1. InNi2La2 in Pbam, geometry optimized at the r²SCAN level, axis convention c < a < b: HSE06 ballistic conductance per unit area across the (001) plane 0.419 ×10¹⁵ S/m², ballistic conductance per unit area across the (100) plane 0.248 ×10¹⁵ S/m², ballistic conductance per unit area across the (010) plane 0.272 ×10¹⁵ S/m², ballistic conductance per unit area across the (110) plane 0.261 ×10¹⁵ S/m², ballistic conductance per unit area across the (101) plane 0.390 ×10¹⁵ S/m², ballistic conductance per unit area across the (011) plane 0.416 ×10¹⁵ S/m²
2. Mo(110)-(2×1) with 0.5 ML of O in threefold hollow sites, C atom (bonded to 2 H, C and Ru) of intact adsorbed RuCpEt(CO)2, adsorbed at an areal density of 0.89/nm²: r2SCAN on r2SCAN+rVV10 geometries Bader atomic charge q(C) in the electronic ground state -0.13 e, Bader charge of C with the core hole (hole charge included) -1.05 e, Bader electrons gained by the adsorbate upon core-hole creation (overestimates the charge transfer) 0.71
3. gas-phase dissociative electron attachment e⁻ + SiCl3(dmp) → SiCl2(dmp)⁻ (as loosely held pieces) + Cl, dmp: 3-dimethylaminopropyl: r2SCAN-D4//ωB97X-D3(BJ) (remark: not checked against measurements) E_th (thermochemical, 0 K) 2.72 eV
4. oxygen vacancy near the Si4O5N2/Si(001) interface, 0.3 Å into the amorphous Si4O5N2 from interface 1, total charge 0, reaction: Si-Si + NH3 → Si-NH2 + H-Si: RPBE (remark: one path at one site in one model; an end point may not be fully relaxed; not checked against measurements) E_FS − E_IS -0.34 eV
5. surface reaction CH3CH* → CH3* + CH* on the Si termination of HfSi(210) indexed with b < c < a: rev-vdW-DF2 (remark: not checked against measurements) reaction energy with each species adsorbed separately 0.56 eV
6. AlTi in P4/mmm, randomly placed Ti vacancies, 6% of Ti sites, equivalent to 2.9 per 100 total lattice sites, no thermal vibrations, isotropic average: PBEsol + Kubo-Greenwood (remark: not checked against measurements) residual resistivity ρ_0 45.5 μΩ cm, specific residual resistivity of the defects ρ_0/c 15 μΩ cm per % of sites
7. 3C-SiC (F-43m) with Sb on 3.7% of the Si sites (1.8×10²¹ cm⁻³), periodic array of neutral dopants, at the undoped r2SCAN lattice, no spin-orbit coupling: TASK on r2SCAN geometries (remark: the same calculation in HSE06 missed its lab check) calculated change in E_g on adding as many electrons to the undoped host in jellium -0.053 eV, m*_e,opt of the undoped host at matched carrier density with jellium compensation 0.354 m₀, bare plasma energy of the jellium-doped host at the same electron density 2.64 eV
8. pristine Mo(110) compared to a-SiO2 with a surface OH density of 4.1 per nm², initial uptake of (tert-butylimido)tris(dimethylamido)tantalum with no inhibitor, P_prec = 10 Pa: transition-state theory on rev-vdW-DF2//r2SCAN+rVV10 (no better than guessing on published processes) (remark: this method missed its lab check on sticking probabilities; first steps on ideal surfaces, not a film's selectivity; one patch of a glass that a learned potential made; the slab has a lower form; this approach missed its lab check on selectivity; uptake on Mo(110) may be too high) log10 uptake rate on Mo(110) minus log10 uptake rate on SiO2 at 150 °C 0.0, log10 uptake rate on Mo(110) minus log10 uptake rate on SiO2 at 250 °C 0.0, log10 uptake rate on Mo(110) minus log10 uptake rate on SiO2 at 350 °C 0.1
9. AlN in P6_3mc, Fe on Al's site at the inversion domain boundary of the type IDB* on (10-10), q = 0: r2SCAN Bader charge of Fe at the site nearest the fault plane 1.52 e, distance between iron and its closest atom, for Fe on the site nearest the fault plane 1.94 angstrom, net atomic charge of Fe from Bader analysis, far from the fault 1.53 e, d_NN(Fe) far from the fault 1.956 angstrom, relaxation volume at a bulk-like site far from the fault plane 2.6 Å³
10. monoclinic HfO2, point defect Rh_i, net spin moment: 0 μB for charge +3, 1 μB for charge +2: DD-r2SCAN (remark: a lower electronic state was found; the host also self-traps holes; such barriers missed their lab check, and real ones can be far lower) hole capture barrier E_b (classical, CCD, initial charge state q = +2) 0.00 eV, ΔE_b for h⁺ capture (Marcus), initial charge state +2 0.02 eV
11. the aqueous cleavage of the Si-N bond of Si(NHSiH3)(NH2)2-NHSiH3 (a cluster model of silicon nitride) by acid hydrolysis with H3O⁺, 3 further explicit waters, etchant at 1 mol/L, associative path: r2SCAN-D4/SMD//B3LYP-D4 (remark: this method missed its lab check; probably overstates the barrier, as another protonated group would leave first; ωB97M-V's Si-N barriers are far below those from measured etch rates) activation free energy at 25 °C (largest rise from the reactants or any earlier minimum) 56.7 kJ mol⁻¹, log10 of the Eyring rate constant per bond (s⁻¹) at 25 °C and 1 M etchant 2.9
12. wurtzite Al0.75Sc0.25N doped with Ge (12.5% of cation sites), charge-compensated by cation vacancies (4.17% of cation sites), 0 GPa, Al28Sc12Ge6N48 quasirandom supercell, single configuration: r2SCAN (remark: not checked against measurements) a 3.240 angstrom, cell parameter c 5.013 angstrom
13. gaseous GaH(NEtMe), name: (ethylmethylamido)hydridogallium: binary-encounter-Bethe (BEB) theory on Hartree-Fock orbitals with an ωB97M-V threshold (remark: not checked against measurements) total electron ionization cross section at 8 eV 0.0682 Å², total electron ionization cross section at 10 eV 0.491 Å², total electron ionization cross section at 12 eV 1.08 Å², total electron ionization cross section at 15 eV 2.33 Å², total electron ionization cross section at 20 eV 5.26 Å², total electron ionization cross section at 30 eV 9.52 Å²
14. interstitial O in a stack of amorphous ZrO2 between TiN(001) electrodes with 5.2 more O per nm², 2.3 Å inside the electrode from interface 1, 8.6×10¹³ per cm²: PBEsol (remark: one site in one model; the defect moves or rebonds away from this site; includes a wider rearrangement of the stack; another form of the defect shifts it differently; only its sign was checked against measurements) ΔΦ_B,n (> 0 when the effective work function increases) -0.08 eV
15. B-Gd co-doped wurtzite AlN with 8.33% B and 8.33% Gd on the cation sites, 0 GPa, Al40B4Gd4N48 quasirandom supercell, single configuration: r2SCAN+rVV10 (remark: this method missed its lab check) high-frequency relative permittivity ε_∞ perpendicular to c 4.66, high-frequency dielectric constant parallel to the c axis 4.75
16. sinoite (Si2N2O), (Vac_N + F_O) complex, q = +1, S = 1/2, approximately C1 symmetry: PBEsol on HSE06 geometries (remark: this charge is never the stable one) net spin magnetization summed over all F sites 0.02 electrons, net spin magnetization summed over all N sites 0.20 electrons, net spin magnetization summed over all O sites 0.09 electrons, net spin magnetization summed over all Si sites 0.69 electrons
17. CF4 adsorbed on 4H-SiC(0001), with one OH on each top Si atom, coverage 1.02 per nm², intact: RPBE-D3//r2SCAN+rVV10 (remark: not checked against measurements; an idealized termination) electronic adsorption energy ΔE_ads, exothermic negative -0.14 eV
18. the aqueous equilibrium [MoOF(OH)3]⁻ + HF ⇌ [MoOF2(OH)2]⁻ + H2O: ωB97M-V/SMD//B3LYP-D4 with no outer waters (remark: not checked against measurements, and ωB97M-V/SMD's mean absolute error on binding constants is 8.1 log units) logarithm of the equilibrium constant (log_10 K) at 25 °C 7.2, ΔG°_rxn(25 °C) -41.0 kJ mol⁻¹
19. PFO/Ru(0001): optB88-vdW//rev-vdW-DF2 (remark: the same calculation in rev-vdW-DF2 missed its lab check) energy of formation from H2O(g), PH3(g), HF(g) and H2(g) -2.68 eV
20. 4-layer stack of H-MoTe2 in AbA BcB AbA BcB stacking, site letters run upward, cations lowercase and anions uppercase, external field D/ε0 measured along the upward surface normal, nuclei fixed: rev-vdW-DF2 (remark: not checked against measurements) electronic polarizability per area α_⊥/ε_0 (from the slope of the potential step versus applied field) 25.60 angstrom
21. gas-phase reaction e + Ru(PF3)2 → PF3⁺ + Ru(PF3) + 2e: B2GP-PLYP-D3(BJ)//ωB97X-D3(BJ) (remark: not checked against measurements; a ground state's spin is unsure) E_th (thermochemical, 0 K) 13.01 eV
22. appearance of H⁺ from gaseous SnH2F2 under electron impact (co-products: SnHF2 + 2 e⁻): B2GP-PLYP-D3(BJ)//ωB97X-D3(BJ) (remark: not checked against measurements) E_th (thermochemical, 0 K) 16.59 eV
23. Ge on Si's site with added H near the interface of amorphous SiO2 on amorphous InGaZnO4 (model 2), 2.5 Å into the amorphous SiO2 from interface 1: HISS (remark: one site in one model; shallow levels aren't counted) most stable charge state over the full E_F range of the a-InGaZnO4 bandgap 1 e
24. gaseous Mo(allyl)3, name: tris(allyl)molybdenum: r2SCAN-D4//ωB97X-D3(BJ) (remark: not checked against measurements) VIE 6.86 eV, vertical electron affinity (VEA) 1.02 eV, adiabatic electron affinity (AEA) 1.32 eV, anion vertical detachment energy 1.77 eV
25. CH3F* → CH3* + F* on N/Ti-terminated TiN(100): optB88-vdW//rev-vdW-DF2 (remark: not checked against measurements) reaction energy with each species adsorbed separately -1.85 eV
26. cubic Y2O3 in Ia-3, N on O's site, charge +2, spin 1/2, about C1 symmetry, nucleus: Y with 5 O at 2.20 to 2.27 Å and 1 N at 2.30 Å, 2.3 Å from the atom with the most spin: HSE06 (remark: the isotropic part lacks core polarization) ⁸⁹Y isotropic hyperfine coupling constant 5.08 MHz, axial component b of the ⁸⁹Y hyperfine tensor (where A∥ = a + 2b) 0.29 MHz
27. the reaction RhCl(CO)2(g) + Al(CH3)3(g) → Rh(s) + Al(CH3)2Cl(g) + 2 CO(g) + CH3(g): ωB97M-V with measured sublimation enthalpies (remark: this method missed its lab check) ΔH_rxn(298 K) -0.24 eV
28. O substitutional at the Cl site of freestanding single-layer BiOCl: HSE06 (remark: such values missed their lab check) acceptor ionization energy (0/-1) 1.08 eV, E_CBM - E(0/-1) 2.69 eV, (0/-1) transition level referenced to vacuum -7.10 eV
29. rutile phase of TiO2, (111) film at 25% of the full misfit strain on RhO2, space group C2/m, ideal rutile axes with a ≤ b, single domain, T = 0 K, constant strain: r2SCAN+rVV10 with PBEsol's Born charges and ε∞ (remark: this method missed its lab check; its symmetry isn't settled; undoped rutile TiO2 comes out much too soft) effective out-of-plane k value over ±1 MV/cm 260, induced OOP polarization at a bias field of 1 MV/cm 22.97 μC/cm2, dielectric energy storage density under a field of 1 MV/cm perpendicular to the film 9.54 J/cm³
30. monoclinic ZrO2 in P21/c, Te on O's site, on the O site with 4 Zr neighbours at a mean 2.21 Å, net spin 1 μB at charge +5 and 0 μB at charge +4, in a metastable form at charge +5: DD-r2SCAN (remark: it has rearranged away from the named sites; one charge is never the lowest (negative U); an unsure charge correction; such values missed their lab check) full width at half maximum of the emission band at 0 K for electron capture at charge +5 0.52 eV
31. the Σ5 (001) twist grain boundary in fcc Al: PBEsol (remark: not checked against measurements) separation energy 1.76 J m⁻²
32. the gas-phase reaction Hf(CH3O)(MeCp)2(CH3) → Hf(cyclo[C(CH2)CHCHCHCH])(MeCp)(CH3) + CH3OH: optB88-vdW//PBE0-D3(BJ) (remark: the same calculation in ωB97M-V missed its lab check on main-group barriers; the saddle lies below the separated products) activation enthalpy at 298 K (one step) 187.8 kJ mol⁻¹